Computed values

DFT-LDA predicts that a selenium substitutional on iodine (site 1 of 2) in S4O15I2 (P1) (16.7% Se doping) (remark: doubtful: differences from other cells or methods may come from unequal k-meshes, smearings or other settings) has a largest atomic spin magnetic moment of 0.631 Bohr magnetons.
HSE06@PBE gives YAuO2 (P63/mmc) a calculated largest Eg near the Fermi energy of 3.484 eV and a calculated HOMO-LUMO gap of 3.484 eV.
HSE12 predicts that the (11-20) surface of Mg2SeTe (R3m) (10.9 Å film) has a conduction band minimum below the vacuum level of 3.06 eV.
HSE predicts that LaAuGa2Al4 (P4/mmm) has a density of electronic states g(E) within roughly 0.4 eV on either side of the Fermi level of 0.202 states/eV per atom, a polycrystalline shear modulus in the Voigt-Reuss-Hill approximation of 39.55 GPa, an isotropic Young's modulus in the Voigt–Reuss–Hill (VRH) scheme of 103.1 GPa, an elastic stiffness constant C11 of 112.3 GPa, an elastic stiffness constant C12 of 70.72 GPa and an elastic stiffness constant C13 of 70.48 GPa.
r²SCAN predicts that the (100) surface of Pd7In (I4/mmm) (9.8 Å film) has a surface formation energy of 1.62 J/m².
DFT-LDA predicts that Mg3N2 (R-3c) (remark: doubtful: it includes the strain energy of another functional's geometry) has a ΔEf of -1.14 eV/atom. When Mg3N2 (Ia-3) is measured, the formation enthalpy is -115.1 kcal/mol.
r²SCAN gives a neutral missing palladium atom in Sc4Pd2AgIn (R-3m) (32-atom simulation cell) a density of electronic states g(E) within roughly 0.4 eV on either side of the Fermi level of 0.746 states/eV per atom.
MACE-MPA-0 (machine-learned potential) predicts that the (101) face of CaFeC (P4/nmm) (12.6 Å thick) has a surface formation energy of 1.16 J/m².
AM05 predicts that Ca substituting for Mg in MgIn7 (Fm-3m) (1 in 4) (remark: doubtful: it includes the strain energy of another functional's geometry) has a substitution energy of -1.13 eV.
r²SCAN gives a neutral missing calcium atom in CaPdCd (Pnma) (24-atom simulation cell) a density of electronic states g(E) within roughly 0.4 eV on either side of the Fermi level of 0.381 states/eV per atom.
HSEsol gives a bromine substitutional on selenium (next to 3 Mo) in TiMo3Se6Te2 (Imm2) (1 of 12 replaced) a density of electronic states g(E) within roughly 0.4 eV on either side of the Fermi level of 0.159 states/eV per atom.
MACE-MPA-0 (machine-learned potential) gives a tantalum substitutional on cobalt in CoSn2 (I4/mcm) (1 of 8 replaced) a substitution energy of 0.64 eV.
GAM predicts that a (110) film of ScPt (about 14 Å thick, with Pd for the outermost Pt) has a work function of 3.49 eV.
GGA-PBEsol predicts that the (110) face of Bi4S3Se3 (Pmc21) (7.8 Å thick) has a calculated minimum vertical band gap of 1.112 eV.
GGA-PBEsol gives a neutral missing boron atom (site 1 of 2) in Cd5B3O9Cl (Cm) (36-atom simulation cell, with respect to the elemental phases) a ΔEf of 9.60 eV.
r²SCAN gives a neutral missing oxygen atom in K3NiO2 (P41212) (24-atom simulation cell) a net spin magnetization integrated over the cell of 4 Bohr magnetons and a largest atomic spin magnetic moment of 0.843 Bohr magnetons.
r²SCAN gives Sc3NiIn2 (P4/mmm) a cell volume per atom of 20.2 A^3/atom.
SOGGA predicts that the (110) face of W4Mo5 (I4/mmm) (20.0 Å thick) has a work function of 4.65 eV.
GGA-PBEsol predicts that the (0001) face of Rh3Pt (P63/mmc) (8.8 Å thick) has a work function of 5.50 eV.
HSE predicts that a tungsten substitutional on vanadium (next to 3 Ge and 7 Si) in V2Mo2Ge3Si5 (Amm2) (1 of 6 replaced) has a substitution energy of 0.25 eV.
r²SCAN gives Sn2Ge2RuP4 (P1) a harmonic average of the effective mass of holes over crystal directions of 1.204 m_0 and a mixing enthalpy with respect to P1 Ge4RuP4 and P1 Sn4RuP4 of 38.98 meV/atom.
vdW-DF predicts that NaO3 (Imm2) has a density of electronic states g(E) within roughly 0.2 eV on either side of the Fermi level of 0.358 states/eV per atom and a ⟨vF⟩ of 2.099 10⁵ m/s.
vdW-DF3-opt1 predicts that TaCo2Cu (P4/mmm) (remark: doubtful: the average over energy may be far from the value at the Fermi level itself, and can even change the other way) has a density of electronic states g(E) within roughly 0.4 eV on either side of the Fermi level of 0.291 states/eV per atom.
HISS predicts that Al4Hf2ZrC6 (R-3m) has a density of electronic states g(E) within roughly 0.4 eV on either side of the Fermi level of 0.082 states/eV per atom.